Simulation summary

Compound & Space group & System & Functional & Remark & Conduction-band effective mass [mₑ] \\
\hline
InAl4P2As3 & R3m & -1% uniaxial strain along [0001] & PBE+D3(BJ) & - & 0.36 \\
h-boron nitride & - & (0001) in-plane biaxial strain of -1.5% & LDA & - & 0.51 \\
tetragonal Sn$_{2}$HfBa$_{3}$O$_{9}$ & P4/mmm & - & PBEsol & - & 0.25 \\
InGaS3 & C2/m & - & PBE & doubtful: the gap is so narrow that the bands may be inverted & 0.09 \\
monoclinic Sc$_{2}$GeSiO$_{7}$ & Cm & (010) in-plane biaxial strain of +2.4% & PBE & - & 2.62 \\
In$_2$GaAlS$_6$ & P$\bar{6}$m2 & - & LAK & - & 0.20 \\
tetragonal SnHf$_{2}$SiO$_{8}$ & I$\bar{4}$m2 & - & PBEsol & - & 0.54 \\
BiSb$_{5}$Se$_{9}$ & - & freestanding sheet, uniaxial strain ε$_{yy}$ = +0.8%, y in-plane and ⊥ shortest lattice vector & WC & - & 0.11 \\
trigonal Zn$_{2}$Cd$_{4}$SSe$_{5}$ & P3m1 & under biaxial strain of -1.5% in the (0001) plane, other dimensions fixed & r2SCAN & - & 0.12 \\
NaInTe2 & I4/mcm & - & r2SCAN & - & 0.25 \\
orthorhombic Zr$_{2}$SnGeO$_{8}$ & Pmm2 & - & PBE & - & 0.29 \\
hexagonal cesium magnesium iodide & P6$_{3}$/mmc & - & PBEsol & - & 0.47 \\